## α-cristobalite SiO2(101) slab with single (Q3) silanols at a coverage of 4.9 nm⁻², C atom (bonded to 3 H and Ga; one of 3 alike) of intact adsorbed GaMe3, coverage 0.61 × 10¹⁴ cm⁻²
r²SCAN ΔSCF on r²SCAN+rVV10 geometries results
remark: its lab check passed, but had no case like this
C 1s binding energy (referenced to the vacuum level of the adsorbate-free surface, calibrated to one measured line): 288.81 eV

## amorphous InGaZnO4 (cooled at 270 K/ps), In atom (bonded to 6 O; to 5 O without the defect; 2.87 Å from the defect) at interstitial H (charge -1; as a hydroxyl; nearest metals Ga at 2.5 Å, Zn at 2.6 Å, Zn at 2.7 Å, In at 2.7 Å and Zn at 2.8 Å)
DFT (r2SCAN) results
remark: such values missed their lab check, which had only other elements; a learned potential made the glass; it may ionize in a larger cell; metals trap two of the electrons, and in HSE06 such forms are almost never as stable as charge +1; includes a lasting rearrangement of the glass
nuclear quadrupole interaction constant C_Q(¹¹⁵In): 267 MHz
ηQ: 0.51